Relaxed structures from a DFT study of Ge on In's site at the In core of the 90° Shockley partial in InP (F-43m)

They can include metastable forms and reference structures, such as a clean host or a free molecule. Learned potentials proposed many of the starting structures, and made any amorphous part.

The defect in the dipole's cell (GeIn287P288, charge +1), relaxed in r2SCAN:
576
Lattice="20.4103 -20.5032 0.021 22.9027 20.5032 -0.0398 0 0 16.707" pbc="T T T"
P 11.418 -10.669 0.019
P 21.139 -7.262 0.001
P 28.304 -7.269 0.001
In 8.949 -6.374 0.011
In 23.549 -6.401 -0.001
In 30.704 -6.437 0.023
P 30.782 -3.87 0.009
P 37.693 -3.931 -0.002
P 8.842 -3.816 0.008
P 16.485 -3.832 -0.003
P 23.696 -3.839 -0.005
In 3.961 -2.981 0.004
In 18.938 -2.991 -0.003
P 19.369 -0.455 -0.008
In 1.109 0.43 -0.001
In 8.232 0.417 0.036
P 36.88 2.936 -0.009
P 15.007 2.958 0.008
P 22.078 2.991 -0.01
In 17.389 3.865 0.004
In 24.497 3.867 -0.014
P 17.422 6.408 0.007
P 24.602 6.421 -0.007
P 31.885 6.359 0.037
In 34.309 7.25 -0.009
In 19.82 7.264 -0.004
In 27.023 7.266 -0.002
P 12.653 9.783 -0.013
P 19.834 9.817 0.003
P 27.054 9.827 -0.008
In 15.044 10.625 0.032
In 22.231 10.686 -0.01
In 29.473 10.683 0.005
P 22.18 13.245 -0.016
P 29.439 13.247 -0.018
In 17.392 14.025 -0.005
In 24.584 14.102 -0.023
In 19.638 17.494 -0.033
P 3.536 -0.442 0.064
In 31.87 3.779 0.112
P 15.007 13.172 0.088
Ge 14.566 0.637 0.227
In 33.185 -3.089 0.288
P 33.932 -0.618 0.9
In 12.038 0.597 1.46
P 36.005 -0.629 1.741
P 12.742 -3.727 1.913
In 12.671 -6.312 2.023
In 15.245 -2.894 2.023
P 30.049 -0.502 2.006
P 15.838 -0.341 1.986
In 25.389 0.445 1.992
In 40.849 0.45 2.037
P 11.45 3.035 1.984
In 6.758 3.897 2.031
In 9.064 7.279 2.027
In 23.224 17.512 2.047
P 22.843 20.059 2.043
P 17.626 -17.504 2.087
In 20.037 -16.644 2.092
P 19.913 -14.089 2.091
P 27.084 -14.062 2.064
In 15.032 -13.265 2.096
In 22.32 -13.239 2.089
P 15.038 -10.684 2.091
P 22.286 -10.682 2.087
P 29.451 -10.684 2.076
In 31.861 -9.906 2.089
In 10.215 -9.767 2.112
In 17.463 -9.819 2.094
In 24.686 -9.822 2.087
P 31.847 -7.368 2.093
P 24.722 -7.267 2.086
P 10.229 -7.178 2.098
P 17.517 -7.247 2.097
In 19.948 -6.406 2.091
In 27.122 -6.425 2.085
P 27.227 -3.866 2.076
P 5.221 -3.816 2.104
P 20.101 -3.844 2.097
In 36.514 -3.142 2.101
In 22.528 -2.97 2.08
In 29.624 -3.044 2.094
In 7.642 -2.918 2.136
P 22.944 -0.428 2.059
In 4.791 0.431 2.123
In 18.27 0.455 2.077
P 4.397 2.977 2.068
P 18.522 2.998 2.097
P 25.712 2.992 2.063
In 35.547 3.72 2.078
In 28.168 3.824 2.072
In 13.812 3.923 2.065
In 20.92 3.865 2.085
P 35.51 6.318 2.067
P 21.007 6.417 2.087
P 28.245 6.391 2.08
P 13.855 6.45 2.069
In 30.679 7.238 2.13
In 16.253 7.263 2.098
In 23.41 7.285 2.083
P 16.247 9.804 2.115
P 23.437 9.842 2.081
P 30.706 9.82 2.093
In 18.638 10.661 2.093
In 25.849 10.699 2.079
P 18.585 13.212 2.093
P 25.811 13.26 2.069
In 20.971 14.086 2.074
In 28.227 14.126 2.074
P 20.837 16.642 2.056
In 34.226 -6.542 2.222
P 7.253 -0.377 2.236
P 33.036 2.882 2.249
P 34.166 -4.003 2.409
In 32.352 0.414 2.651
P 12.361 -0.435 3.816
In 28.829 0.426 4.039
In 37.086 0.428 3.991
P 13.861 -7.176 4.146
In 11.637 -2.906 4.074
P 26.443 -0.441 4.131
P 39.566 -0.436 4.055
In 1.138 0.437 4.146
P 14.945 2.993 4.142
P 36.852 2.971 4.148
P 7.889 3.099 4.135
In 39.291 3.841 4.128
In 10.28 3.925 4.112
P 10.266 6.465 4.108
P 24.438 16.65 4.14
In 19.638 17.527 4.132
P 21.231 -17.515 4.179
In 23.631 -16.658 4.18
P 16.278 -14.101 4.178
P 23.508 -14.105 4.178
In 25.902 -13.25 4.171
In 18.698 -13.241 4.178
P 11.423 -10.677 4.192
P 18.676 -10.678 4.177
P 25.855 -10.699 4.174
In 28.252 -9.875 4.169
In 13.836 -9.765 4.169
In 21.092 -9.829 4.176
P 21.14 -7.269 4.176
P 28.25 -7.334 4.175
In 30.663 -6.599 4.188
In 23.546 -6.404 4.172
In 16.302 -6.333 4.164
In 9.029 -6.242 4.191
P 30.641 -4.075 4.167
P 37.704 -3.905 4.203
P 23.686 -3.847 4.169
P 16.413 -3.75 4.16
P 9.064 -3.632 4.193
In 3.937 -2.989 4.182
In 18.898 -2.962 4.172
In 26.092 -2.988 4.163
P 3.546 -0.445 4.168
P 19.322 -0.425 4.212
In 14.727 0.438 4.185
In 21.77 0.44 4.164
P 29.359 2.945 4.183
P 22.09 2.988 4.168
In 17.335 3.85 4.18
In 24.51 3.858 4.155
P 17.416 6.401 4.186
P 24.617 6.42 4.163
P 31.882 6.351 4.241
In 34.312 7.237 4.161
In 12.663 7.27 4.164
In 19.813 7.258 4.177
In 27.037 7.281 4.164
P 12.648 9.81 4.17
P 19.831 9.811 4.178
P 27.081 9.85 4.163
In 15.052 10.611 4.212
In 22.227 10.682 4.171
In 29.503 10.731 4.173
P 22.176 13.238 4.162
P 29.508 13.314 4.156
In 17.395 14.043 4.187
In 24.577 14.095 4.156
In 31.853 3.772 4.331
P 15.027 13.15 4.263
In 8.354 0.579 4.374
In 32.926 -3.127 4.489
P 32.25 -0.637 5.129
In 10.852 0.585 5.613
P 30.171 -0.637 5.95
P 36.123 -0.502 6.136
In 40.822 0.436 6.144
P 17.518 -7.227 6.245
In 29.584 -3.132 6.241
In 25.345 0.46 6.242
P 11.449 3.024 6.169
In 13.829 3.866 6.246
In 28.131 3.854 6.243
P 13.842 6.416 6.244
In 9.074 7.266 6.214
P 25.803 13.243 6.241
In 20.974 14.097 6.247
In 28.217 14.104 6.238
P 20.834 16.656 6.224
In 23.223 17.525 6.225
P 22.854 20.076 6.19
P 17.603 -17.514 6.26
In 20.021 -16.655 6.265
P 19.902 -14.096 6.27
P 27.089 -14.069 6.269
In 15.074 -13.218 6.266
In 22.313 -13.248 6.267
P 22.277 -10.688 6.268
P 29.456 -10.69 6.256
P 15.054 -10.65 6.253
In 31.86 -9.889 6.285
In 10.218 -9.769 6.278
In 17.475 -9.794 6.258
In 24.677 -9.83 6.26
P 24.706 -7.275 6.265
P 31.849 -7.348 6.297
P 10.231 -7.18 6.275
In 27.11 -6.453 6.266
In 19.949 -6.397 6.259
In 12.668 -6.3 6.258
P 27.189 -3.899 6.264
P 5.202 -3.846 6.259
P 20.096 -3.84 6.254
P 12.739 -3.711 6.26
In 22.523 -2.974 6.256
In 36.507 -3.05 6.275
In 7.611 -2.924 6.261
In 15.242 -2.906 6.297
P 6.996 -0.435 6.308
P 22.931 -0.433 6.254
In 4.626 0.427 6.293
In 18.123 0.44 6.312
P 4.389 2.984 6.253
P 18.496 2.981 6.266
P 25.69 3.002 6.254
In 20.902 3.847 6.254
In 35.64 3.845 6.277
In 6.763 3.886 6.251
P 21.006 6.405 6.261
P 28.234 6.414 6.261
P 35.559 6.406 6.252
In 16.236 7.253 6.277
In 23.41 7.271 6.252
In 30.665 7.265 6.305
P 16.245 9.799 6.299
P 23.436 9.829 6.255
P 30.702 9.839 6.268
In 18.638 10.653 6.266
In 25.848 10.684 6.251
P 18.595 13.202 6.266
In 34.238 -6.533 6.367
P 15.662 -0.369 6.403
P 33.221 2.94 6.431
P 34.191 -3.989 6.484
In 33.844 0.463 6.821
P 10.588 -0.439 7.997
In 29.12 0.433 8.191
In 37.362 0.404 8.169
In 25.9 -13.204 8.343
P 25.877 -10.655 8.347
In 13.842 -9.797 8.349
In 28.283 -9.827 8.342
P 13.892 -7.225 8.323
In 16.329 -6.384 8.35
P 16.474 -3.826 8.349
In 26.096 -2.961 8.343
In 11.266 -2.908 8.254
P 39.75 -0.451 8.279
P 26.627 -0.432 8.26
In 21.761 0.444 8.333
P 36.881 2.938 8.345
P 7.939 2.979 8.317
P 22.076 2.991 8.347
P 29.391 2.974 8.311
P 15.017 3.104 8.347
In 10.297 3.887 8.267
In 24.494 3.867 8.341
In 39.296 3.857 8.323
P 10.262 6.433 8.296
P 24.602 6.421 8.348
In 12.659 7.249 8.332
In 34.308 7.251 8.344
P 12.653 9.788 8.342
P 27.055 9.827 8.346
In 22.241 10.697 8.343
P 29.44 13.246 8.336
P 22.184 13.254 8.337
In 17.393 14.028 8.349
In 24.589 14.107 8.33
P 24.455 16.663 8.312
In 19.639 17.496 8.32
P 21.222 -17.517 8.354
In 23.619 -16.656 8.357
P 16.282 -14.086 8.359
P 23.515 -14.097 8.354
In 18.7 -13.223 8.359
P 11.417 -10.668 8.373
P 18.669 -10.657 8.355
In 21.088 -9.816 8.355
P 21.13 -7.253 8.356
P 28.306 -7.272 8.353
In 8.95 -6.371 8.366
In 23.543 -6.396 8.353
In 30.708 -6.444 8.377
P 30.784 -3.876 8.363
P 37.694 -3.928 8.352
P 8.851 -3.815 8.363
P 23.686 -3.834 8.35
In 3.964 -2.979 8.356
In 18.923 -2.982 8.353
P 3.537 -0.44 8.414
P 19.355 -0.448 8.351
In 1.111 0.431 8.352
In 8.198 0.405 8.375
In 17.388 3.91 8.356
P 17.448 6.449 8.361
P 31.884 6.359 8.39
In 19.84 7.289 8.35
In 27.023 7.266 8.352
P 19.845 9.837 8.357
In 15.045 10.629 8.387
In 29.474 10.683 8.359
P 15.008 13.176 8.442
In 31.868 3.779 8.465
In 33.186 -3.091 8.641
In 14.557 0.595 8.562
P 33.933 -0.619 9.254
In 12.058 0.587 9.796
P 36.005 -0.629 10.095
P 12.748 -3.72 10.275
In 25.377 0.446 10.348
P 17.629 -17.504 10.44
In 20.039 -16.642 10.445
P 19.914 -14.086 10.442
P 27.088 -14.063 10.417
In 15.032 -13.262 10.449
In 22.322 -13.238 10.441
P 15.037 -10.681 10.443
P 22.286 -10.681 10.438
P 29.454 -10.685 10.429
In 31.866 -9.913 10.45
In 24.687 -9.822 10.438
P 24.72 -7.266 10.436
In 19.939 -6.397 10.448
In 27.122 -6.426 10.435
In 12.668 -6.3 10.378
P 27.226 -3.867 10.426
In 22.516 -2.965 10.436
In 29.623 -3.045 10.445
In 15.268 -2.919 10.421
P 30.048 -0.503 10.356
P 22.929 -0.424 10.421
In 40.853 0.451 10.392
P 4.396 2.977 10.419
P 11.43 3.028 10.357
P 18.514 2.985 10.441
P 25.709 2.991 10.417
In 35.547 3.721 10.431
In 28.165 3.823 10.426
In 6.758 3.895 10.379
In 13.787 3.94 10.402
In 20.907 3.86 10.439
P 35.51 6.319 10.42
P 21.009 6.414 10.44
P 28.244 6.391 10.435
P 13.847 6.47 10.44
In 9.07 7.278 10.377
In 16.249 7.267 10.447
In 23.41 7.283 10.438
P 23.438 9.841 10.435
P 30.706 9.82 10.447
In 18.639 10.665 10.447
In 25.849 10.699 10.433
P 18.587 13.216 10.447
P 25.812 13.26 10.423
In 20.973 14.089 10.428
In 28.227 14.126 10.427
P 20.839 16.644 10.409
In 23.226 17.514 10.4
P 22.849 20.061 10.4
In 10.215 -9.766 10.466
In 17.46 -9.806 10.45
P 31.849 -7.373 10.45
P 10.23 -7.179 10.452
P 17.506 -7.232 10.462
P 5.221 -3.817 10.456
P 20.086 -3.834 10.458
In 36.515 -3.142 10.455
In 7.643 -2.919 10.486
P 15.899 -0.433 10.519
In 4.788 0.431 10.477
In 18.272 0.431 10.469
In 30.678 7.238 10.484
P 16.248 9.81 10.47
In 34.227 -6.543 10.578
P 7.245 -0.379 10.592
P 33.035 2.882 10.602
P 34.167 -4.004 10.764
In 32.351 0.414 11.001
P 12.322 -0.434 12.19
In 37.087 0.428 12.344
In 11.631 -2.898 12.433
P 39.567 -0.437 12.407
In 28.83 0.425 12.389
In 10.265 3.94 12.448
P 21.232 -17.516 12.532
In 23.633 -16.66 12.534
P 16.278 -14.101 12.53
P 23.509 -14.106 12.529
In 25.903 -13.252 12.522
In 18.698 -13.241 12.529
P 11.422 -10.679 12.545
P 18.676 -10.678 12.528
P 25.856 -10.7 12.525
In 28.252 -9.875 12.52
In 13.835 -9.767 12.522
In 21.092 -9.829 12.527
P 21.139 -7.269 12.526
P 28.25 -7.334 12.526
P 13.86 -7.179 12.5
In 30.663 -6.598 12.541
In 23.546 -6.404 12.523
In 9.027 -6.244 12.542
P 30.642 -4.074 12.519
P 23.685 -3.848 12.518
P 9.06 -3.636 12.547
In 3.937 -2.988 12.533
In 18.887 -2.957 12.542
In 26.092 -2.989 12.513
P 3.555 -0.443 12.531
P 26.444 -0.442 12.481
In 1.145 0.436 12.505
In 21.773 0.44 12.543
P 29.359 2.944 12.535
P 14.932 2.976 12.481
P 22.088 2.988 12.522
P 36.852 2.971 12.5
P 7.879 3.102 12.491
In 17.32 3.841 12.514
In 39.292 3.841 12.481
In 24.508 3.858 12.509
P 17.412 6.394 12.534
P 24.616 6.419 12.519
P 10.261 6.478 12.471
In 34.312 7.236 12.515
In 12.665 7.261 12.539
In 19.808 7.255 12.525
In 27.036 7.28 12.519
P 12.649 9.803 12.537
P 19.83 9.808 12.53
P 27.08 9.849 12.517
In 22.225 10.68 12.523
In 29.502 10.73 12.526
P 22.175 13.237 12.516
P 29.507 13.312 12.509
In 17.395 14.042 12.542
In 24.577 14.095 12.509
P 24.438 16.65 12.493
In 19.638 17.526 12.486
In 16.301 -6.336 12.551
P 37.704 -3.905 12.557
P 16.406 -3.757 12.578
P 19.327 -0.423 12.614
In 14.688 0.419 12.595
P 31.881 6.351 12.595
In 15.052 10.61 12.567
P 15.028 13.148 12.619
In 8.345 0.584 12.725
In 31.853 3.771 12.684
In 32.926 -3.127 12.842
P 32.251 -0.637 13.479
In 10.839 0.588 13.962
P 30.172 -0.636 14.301
P 36.123 -0.503 14.488
In 40.821 0.435 14.498
P 11.423 3.026 14.517
P 22.853 20.074 14.544
P 17.604 -17.515 14.613
In 20.022 -16.657 14.618
P 19.903 -14.099 14.621
P 27.084 -14.067 14.625
In 22.313 -13.25 14.619
In 15.074 -13.222 14.619
P 15.054 -10.654 14.606
P 22.278 -10.691 14.618
P 29.452 -10.682 14.612
In 31.857 -9.884 14.642
In 10.217 -9.772 14.632
In 17.479 -9.808 14.615
In 24.677 -9.831 14.611
P 24.708 -7.277 14.615
P 10.228 -7.184 14.627
P 17.528 -7.244 14.61
In 27.11 -6.454 14.617
In 19.956 -6.404 14.615
In 12.668 -6.313 14.612
P 27.191 -3.899 14.614
P 5.198 -3.846 14.613
P 20.106 -3.847 14.608
P 12.725 -3.725 14.618
In 29.584 -3.13 14.592
In 36.506 -3.051 14.628
In 22.532 -2.979 14.611
In 7.606 -2.928 14.61
P 22.953 -0.44 14.615
In 25.361 0.459 14.598
P 4.388 2.981 14.61
P 18.489 2.985 14.608
P 25.693 3.003 14.607
In 13.816 3.807 14.588
In 20.902 3.847 14.605
In 35.64 3.844 14.63
In 6.759 3.888 14.606
In 28.134 3.854 14.597
P 13.848 6.366 14.616
P 20.999 6.403 14.613
P 28.235 6.413 14.615
P 35.559 6.405 14.605
In 16.231 7.238 14.624
In 9.066 7.276 14.569
In 23.405 7.269 14.606
P 23.433 9.828 14.609
P 30.701 9.838 14.622
In 18.634 10.644 14.619
In 25.845 10.682 14.605
P 18.593 13.195 14.62
P 25.802 13.242 14.595
In 20.971 14.093 14.601
In 28.216 14.103 14.591
P 20.834 16.652 14.578
In 23.222 17.523 14.579
P 31.847 -7.344 14.653
In 34.237 -6.532 14.721
In 15.206 -2.888 14.701
P 7.018 -0.433 14.683
In 4.64 0.424 14.659
In 18.101 0.454 14.698
In 30.666 7.264 14.659
P 16.241 9.784 14.653
P 34.19 -3.988 14.838
P 33.221 2.939 14.783
P 15.58 -0.303 14.919
In 33.843 0.463 15.174
P 10.643 -0.441 16.352
In 29.13 0.433 16.544
In 37.361 0.403 16.521
In 11.257 -2.931 16.605
P 39.747 -0.453 16.631
P 26.641 -0.434 16.614
In 10.292 3.904 16.608
P 21.221 -17.518 16.708
In 23.619 -16.657 16.713
P 16.282 -14.089 16.712
P 23.512 -14.098 16.708
In 18.701 -13.233 16.712
In 25.894 -13.202 16.698
P 18.674 -10.669 16.709
P 25.874 -10.654 16.702
In 13.844 -9.804 16.702
In 21.091 -9.823 16.707
In 28.278 -9.823 16.698
P 13.895 -7.232 16.676
In 16.332 -6.394 16.704
In 26.104 -2.962 16.696
In 21.777 0.444 16.682
P 7.942 2.984 16.675
P 29.394 2.974 16.664
In 39.294 3.855 16.676
P 10.257 6.444 16.652
In 12.658 7.244 16.68
P 24.453 16.659 16.666
